Simulation summary

FeNiF6 [R-3] (at 4 GPa) was studied in DFT-PBEsol, where its density of states N(E) averaged over approximately E_F ± 0.2 eV equals 0.269 states/eV per atom, its spin polarization near E_F equals 66.37 % and its maximum local spin moment equals 3.488 Bohr magnetons.
cubic TaHfW₂ [Fm3̄m] (on the lattice of TaNbW2) was studied in SCAN, where its density of states N(E) averaged over approximately E_F ± 0.2 eV equals 1.047 states/eV per atom and its Fermi velocity averaged over the Fermi surface equals 6.061 10⁵ m/s.
Within DFT-PBEsol, Zn2GaAl [C2/m] (+2.4% biaxial strain in the (001) plane) (remark: doubtful: the k-mesh, or the interpolation on it, may be too coarse) is found to have a density of states N(E) averaged over approximately E_F ± 0.2 eV of 0.314 states/eV per atom and a Fermi velocity averaged over the Fermi surface of 13.18 10⁵ m/s.
Pb7Bi2 [P-31m] (-1.6% biaxial strain in the (0001) plane) was studied in DFT (LDA) (remark: doubtful: the k-mesh, or the interpolation on it, may be too coarse), where its density of states N(E) averaged over approximately E_F ± 0.2 eV equals 0.610 states/eV per atom, its E_strain equals 2.900 meV atom⁻¹ and its average in-plane normal stress (+ tensile, − compressive) equals -1.181 GPa.
Within OFR2, tetragonal Mn₅Fe₂Ni₃ [P4/mmm] is found to have a density of states N(E) averaged over approximately E_F ± 0.2 eV of 0.708 states/eV per atom, a spin polarization near E_F of 18.86 % and a maximum local spin moment of 3.577 Bohr magnetons.
Within MS-B86bl, orthorhombic Ca₃Mg [Cmcm] (+0.75% uniaxial strain along [001]) is found to have a density of states N(E) averaged over approximately E_F ± 0.2 eV of 1.117 states/eV per atom.
hexagonal KPtH₃ [P6₃/mmc] (on the lattice of KPdH3) was studied in DFT-PBEsol (remark: doubtful), where its density of states N(E) averaged over approximately E_F ± 0.2 eV equals 0.084 states/eV per atom.
Within optB88-vdW, bismuth-IV (-3% uniaxial strain along [010]) is found to have a density of states N(E) averaged over approximately E_F ± 0.2 eV of 0.553 states/eV per atom.
Within DFT-r2SCAN, Ti6InSn [Pm-3] is found to have a density of states N(E) averaged over approximately E_F ± 0.2 eV of 1.457 states/eV per atom.
MnGaGe [P4/nmm] was studied in DFT-PBEsol, where its density of states N(E) averaged over approximately E_F ± 0.2 eV equals 0.621 states/eV per atom, its spin polarization near E_F equals -57.63 % and its maximum local spin moment equals 1.715 Bohr magnetons. Experimentally, it has an ordered moment of 1.66 μB (Cu2Sb type, for Mn, M(I) site).
Within DFT (LDA), hexagonal BaZrAs₂ [P6₃/mmc] (+1% biaxial strain in the (10-10) plane) is found to have a density of states N(E) averaged over approximately E_F ± 0.2 eV of 0.214 states/eV per atom.
Within DFT-PBEsol, tetragonal LaLuN₂ [P4/mmm] (remark: doubtful: the average over energy may be far from the value at the Fermi level itself, and can even change the other way) is found to have a density of states N(E) averaged over approximately E_F ± 0.2 eV of 0.140 states/eV per atom.